Computed values

formula & symmetry & case & method & remark & result & experiment \\
\hline
Sr5MgIn4 & - & (110) film, about 9 Å thick, with Al for the outermost In & PBEsol & - & work function Φ 3.2 eV & - \\
hexagonal perovskite barium nickel trioxide & - & - & PBEsol+DMFT & - & largest persistent d-electron local moment in the paramagnet 0.060 μ_B; largest unscreened (instantaneous) d-shell local moment 1.180 μ_B & - \\
monoclinic ordered Zr$_{0.5}$Ti$_{0.5}$SiO$_4$ & Cm & substitutional tantalum on the titanium site (Ta$_{\mathrm{Ti}}$), 1 out of 4 & r2SCAN & - & a-axis lattice constant 12.00 angstrom; cell parameter along the b axis 3.659 angstrom; lattice parameter c 6.887 angstrom; avg. dopant–NN distance (5 neighbors) 1.960 angstrom; relative change in volume per atom 1.045 % & - \\
monoclinic Pb$_7$S$_3$Se$_4$ & C2/m & neutral sulfur on the selenium site (S$_{\mathrm{Se}}$) (site 2 of 2), 42-atom simulation cell, with respect to the elemental phases & PET-OMat-S (machine-learned potential) & - & E$_f$ 0.0 eV & - \\
InGa2BAs4 & R3m & (11-20) surface, 5.9 Å film & HSE03 & - & EA 4.3 eV & - \\
L10 PtCo & - & substitutional beryllium on the platinum site (Be$_{\mathrm{Pt}}$), 1 out of 16 & r2SCAN & - & a-axis lattice constant 2.654 angstrom; lattice parameter c 3.750 angstrom; avg. dopant–NN distance (12 neighbors) 2.598 angstrom; relative change in volume per atom -1.032 % & - \\
YbPt3 & Pm-3m & (111) surface, 9.3 Å film & r2SCAN+rVV10 & - & DOS within ~0.2 eV of E$_F$ 0.971 states/eV per atom & - \\
HfCu2Al & P63/mmc & neutral Cu interstitial, 32-atom cell & r2SCAN & - & DOS within ~0.4 eV of E$_F$ 0.317 states/eV per atom & - \\
monoclinic BiMnS$_2$Br & C2/m & substitutional cadmium on the manganese site (Cd$_{\mathrm{Mn}}$) (next to 4 Br and 2 S), 1 out of 6 & PBEsol & not the ground state & total spin moment per cell 25 μ_B; max. atomic spin moment m$_s$ 4.351 μ_B & - \\
hexagonal Sn$_2$In$_3$RhLa$_3$ (10$\bar{1}$0) & P$\bar{6}$2m & slab thickness = 19.9 Å & rev-vdW-DF2 & - & DOS within ~0.2 eV of E$_F$ 0.506 states/eV per atom & - \\
monoclinic Nb$_2$Fe$_2$O$_7$ (010) & C2/m & slab thickness = 8.1 Å & PBEsol+DMFT & - & largest persistent d-electron local moment in the paramagnet 3.852 μ_B; largest unscreened (instantaneous) d-shell local moment 3.875 μ_B & - \\
Pt5Cu4 & P1 & neutral Cu vacancy (site 2 of 4), 36-atom cell & r2SCAN & - & average outward breathing displacement of the defect's nearest neighbours -0.018 angstrom; maximum host-atom displacement Δr$_{max}$ 0.041 angstrom & - \\
monoclinic PdNi$_3$Ti$_2$Si$_2$Ge$_2$ & C2 & - & PET-OMat-S (machine-learned potential) & - & average volume per atom 14 Å3/atom & - \\
trigonal SnPbS$_2$ & P$\bar{3}$m1 & - & HISS & - & calculated E$_{gap}$ 0.3 eV & SnPbS2 (Pnma): optical gap 1.05 eV \\
Ni$_3$Ta & - & (0001) surface slab, ca. 13 Å thick, outermost nickel exchanged for iron & HSE06 & doubtful: the result may owe much to the strain of another method's geometry & work function Φ 5.1 eV & - \\
tetragonal BiYO$_2$I$_2$ & P4mm & neutral iodine on the bismuth site (I$_{\mathrm{Bi}}$), 24-atom supercell & DD-r2SCANH & - & calculated maximum gap around the Fermi energy 1.977 eV; calculated HOMO-LUMO energy gap ΔE$_{HL}$ 1.862 eV & - \\
Al3B5N5P3 & Cm & neutral Al vacancy (site 3 of 3), 32-atom cell & rVV10 & doubtful: the moment doesn't fit the electron count, so bands are partly filled on this k-mesh & total spin moment per cell 0.846 μ_B; max. atomic spin moment m$_s$ 0.111 μ_B & - \\
rhombohedral Al$_9$Y$_2$Sr & R$\bar{3}$m & substitutional potassium on the strontium site (K$_{\mathrm{Sr}}$), 1 out of 4 & PBEsol & - & DOS within ~0.4 eV of E$_F$ 0.435 states/eV per atom & - \\
tetragonal Ga$_2$AgPtSr (100) & P4/nmm & slab thickness = 8.8 Å & r2SCAN & - & calculated E$_{gap}$ 0.0 eV & - \\
CaMgZn2Al & I-4m2 & (100) surface, 6.3 Å film & LDA & doubtful: it includes the strain energy of another functional's geometry & γ$_{surf}$ 1.0 J/m2 & - \\
monoclinic NbLuSr$_2$O$_6$ & P2$_1$/c & neutral vacancy on the strontium sublattice (V$_{\mathrm{Sr}}$), 40-atom simulation cell, with respect to the elemental phases & PBEsol & - & E$_f$ 8.8 eV & - \\
BaZnAl2 & R-3m & - & OFR2 & - & DOS within ~0.2 eV of E$_F$ 0.581 states/eV per atom; avg. Fermi velocity v$_F$ 4.724 10⁵ m/s & - \\
orthorhombic WYN$_3$ (010) & Pmc2$_1$ & slab thickness = 11.8 Å & PBEsol & - & calculated E$_{gap}$ 1.4 eV & - \\
Ti9In3O2 & P-3m1 & Zr substituting for Ti (13-fold site), 1 in 18 & PBEsol & - & energy of substitution 0.1 eV & - \\
Cu8In & I4/mmm & (100) surface, 15.5 Å film & HSE06 & - & calculated E$_{gap}$ 0.0 eV & - \\
triclinic ordered Mg$_{0.25}$Hg$_{0.75}$Se$_{0.25}$Te$_{0.75}$ & P1 & - & r2SCAN & - & crystallographic density D$_x$ 6.721 g/cm^3; ⟨d$_{NN}$⟩ 2.747 angstrom; mean nearest-neighbour (NN) distance of mercury for a coordination number of 4 2.803 angstrom & - \\
Rb3FeO3 & C2/m & Mg substituting for Fe, 1 in 6 & HSE06 & - & a-axis lattice constant 7.434 angstrom; cell parameter along the b axis 11.58 angstrom; lattice parameter c 6.846 angstrom; avg. dopant–NN distance (4 neighbors) 2.002 angstrom; relative change in volume per atom 0.216 % & - \\
tetragonal NiPt$_2$CoFe$_2$ (110) & P4mm & slab thickness = 5.6 Å & PET-OMat-S (machine-learned potential) & - & γ$_{surf}$ 2.2 J/m2 & - \\
Ta3Te2 & I4/mmm & - & LDA & - & DOS within ~0.4 eV of E$_F$ 0.553 states/eV per atom & - \\
rhombohedral Cd$_7$S$_2$Te$_5$ & R3m & substitutional mercury on the cadmium site (Hg$_{\mathrm{Cd}}$) (site 6 of 7), 1 out of 21 & HSE06 & - & calculated maximum gap around the Fermi energy 0.954 eV; calculated HOMO-LUMO energy gap ΔE$_{HL}$ 0.954 eV & - \\
trigonal Ta$_2$N (tantalum heminitride) & P$\bar{3}$1m & substitutional tungsten on the tantalum site (W$_{\mathrm{Ta}}$), 1 out of 18 & r2SCAN+SOC & - & DOS within ~0.4 eV of E$_F$ 0.376 states/eV per atom & - \\
MnSeO4 & Pnma & - & PBEsol+DMFT & not the ground state & largest persistent d-electron local moment in the paramagnet 4.855 μ_B; largest unscreened (instantaneous) d-shell local moment 4.869 μ_B & - \\